| Formula | Symmetry | Case | Functional | Remark | Result |
|---|---|---|---|---|---|
| Pt₂MnZr | #139 | - | PET-OMat-S (machine-learned potential) | - | lowest zone-center optical phonon frequency (negative if imaginary) 99.24 1/cm |
| Pt₃B | #182 | B-site Se, 1 in 6 | SCAN | doubtful: it includes the strain energy of another functional's geometry | energy of substitution 1.66 eV |
| Ta2Mo3 | R-3m | - | DFT (PBEsol) | - | mean density of states in a window of roughly ±0.2 eV centred on E_F 0.484 states/eV per atom; polycrystalline shear modulus in the Voigt-Reuss-Hill approximation 104.2 GPa; Hill Young's modulus E_H 274.9 GPa; elastic constant C11 390.8 GPa; elastic constant C12 177.0 GPa; elastic constant C13 198.9 GPa |
| Ni2AgAl3 | P3m1 | - | EAM (force field) | doubtful: it relaxed to a cell whose proportions differ from the given one's by over 8% | B_0 104 GPa |
| Ta₂ZnO₆ | #136 | O-site S (site 1 of 2), 2.08% S | HSE06 hybrid DFT | - | a-axis length 4.764 Å; c lattice constant 9.253 Å; mean dopant-site bond length (CN = 3) 2.334 Å; lattice volume change on a per-atom basis 1.530 % |
| InGa2YSc2N6 | Amm2 | - | r2SCAN meta-GGA | - | electron band mass 0.08 mₑ |
| NiNbZrP | #11 | (010) slab, 8.9 Å film | r²SCAN+rVV10 | - | mean density of states in a window of roughly ±0.2 eV centred on E_F 0.903 states/eV per atom |
| Ni₃Pt₄Co | #12 | - | r²SCAN+rVV10 | - | mean density of states in a window of roughly ±0.4 eV centred on E_F 0.720 states/eV per atom; spin polarisation of the electronic states near the Fermi level -51.72 %; maximum atom-resolved spin moment 2.108 μB |
| TiCl₂ | #160 | two-dimensional (2D) nanosheet, 3 layers | rVV10 | doubtful | E_vac − E_CBM 3.70 eV |
| In4Sn5 | C2/m | (010) surface, 7.2 Å film | DFT (PBEsol) | doubtful | mean density of states in a window of roughly ±0.2 eV centred on E_F 0.404 states/eV per atom |
| WTaSSe₃ | #156 | - | optB88-vdW | - | mean density of states in a window of roughly ±0.4 eV centred on E_F 0.363 states/eV per atom |
| BaMg2Bi2 | I4/mmm | (101) surface, 4.4 Å film | HISS | - | calculated E_g (direct) 1.278 eV |
| Y2Pt2In3 | C2/m | (001) surface, 6.8 Å film | r²SCAN+SOC | - | E_vac − E_F 4.13 eV |
| ScYAs | #129 | (101) slab, 14.4 Å film | GAM | - | E_vac − E_F 2.74 eV |
| GaInPAs | #3 | In-site Pb (site 1 of 2), 1 in 6 | PET-OMat-S+D3(BJ) (machine-learned potential) | - | energy of substitution 1.21 eV |
| ScSCl | Pmmn | sheet, 1 layer | rev-vdW-DF2 | - | energy of cleavage 0.23 J/m^2 |